First-principles data

With r²SCAN, we obtain for interstitial F at the coincidence interface of B20 CoSi(001) with bcc Ta(110) (most favourable solute site, one atom per 1.15 nm² of interface, 6:15 surface-cell matching, twisted by 1°, Ta lattice strained 2.7% and -3.2%) (remark: an idealized interface, with no sites tried inside the Ta; r2SCAN probably overstates its magnetism; may not be fully relaxed; the host has moments that may be an artifact; the interface was relaxed in a higher electronic state) a d_min(F-Ta) at the F solute of 2.09 Å, a Q_Bader(F solute) of -0.86 e, an on-site moment of the F solute by Hirshfeld population analysis of 0.00 μ_B and a fluorine solute atomic volume from Voronoi analysis of 12.5 Å^3.